[optB88-vdW] rhombohedral NbS2 (space group No. 166), -1.5% biaxial strain in the (0001) plane: volume = 19.8 Å³/atom
[DFT-r2SCAN] rhombohedral In3Al2N2P3 (space group No. 160): volume = 19.3 Å³/atom
[DFT (LDA)] rhombohedral Ta3Sb2 (space group No. 166): volume = 20.4 Å³/atom
[DFT-r2SCAN] AuO (space group P42/mmc): volume = 15.1 Å³/atom